Crystal & Case & Method & Remark & Result \\
\hline
reaction Rh(C2H4)2(acac)* → Rh(CH3C(O)CHC(CH2)O)(C2H4)2* + H* on Rh(111) precovered with 23.5 B per nm² & 1.57 nm² cell, acac: acetylacetonate & harmonic transition-state theory on r2SCAN+rVV10//rev-vdW-DF2 & the same calculation in rev-vdW-DF2 missed its lab check on clean surfaces' barriers; the layer has a lower arrangement that the search missed; the search may have missed a lower arrangement of the layer; the slab's lower magnetic state isn't used & log10 of the reaction probability per collision from the gas (300 °C) -0.1 \\
reaction Ru(EtCp)(dmpd)* → Ru(CH3C(CH)CHC(CH2)CH3)(EtCp)* + H* on Ru(0001) precovered with 7.5 NH per nm² & 1.59 nm² cell, dmpd: 2,4-dimethylpentadienyl & harmonic transition-state theory on RPBE//rev-vdW-DF2 & any barrier to entering the layer is left out; may be too fast, as any rise to the separated fragments isn't counted & log10 of the reaction probability per collision from the gas (300 °C, if the layer doesn't block it) -23.8 \\
MoOCl₄* → MoOCl₃* + Cl* on Mo(110) already carrying 7.1 × 10¹⁴ CH₃/cm² & 1.12 nm² cell & harmonic transition-state theory on r2SCAN+rVV10//rev-vdW-DF2 & the same calculation in rev-vdW-DF2 missed its lab check on clean surfaces' barriers; the barrier may be too high, as the path starts above the reactants' lowest state; the layer rearranges into a higher form than its reference, and a lower one may exist; may be too fast, as any rise to the separated fragments isn't counted & log10 of the reaction probability per collision from the gas (300 °C, if the layer doesn't block it) 0.0 \\
the reaction AlH3(N(CH3)3)* → AlH2(N(CH3)3)* + H* on Al-terminated θ-CuAl2(001) precovered with 21.9 Cu per nm² & 1.46 nm² cell & harmonic transition-state theory on r2SCAN+rVV10//rev-vdW-DF2 & the same calculation in rev-vdW-DF2 missed its lab check on clean surfaces' barriers; the layer has a lower arrangement that the search missed; the barrier may be far too high, as the path may not begin at the reactant's lowest pose; the surface itself rearranges; counts from the reactant's rearranged layer; the top may be too high, as its layer is in a higher form than the reactant's; the layer is metastable; may be too fast, as any rise to the separated fragments isn't counted & log10 of the reaction probability per collision from the gas (300 °C) 0.0 \\
dissociation of adsorbed (CH₃)₂NNH₂ into adsorbed CH₃N(CH₂)NH₂ and H on F-precovered Ir(111) (11.6 F atoms per nm²) & 1.03 nm² cell & harmonic transition-state theory on RPBE//rev-vdW-DF2 & any barrier to entering the layer is left out; may be too fast, as any rise to the separated fragments isn't counted & log10 of the reaction probability per collision from the gas (300 °C, if the layer doesn't block it) 0.0 \\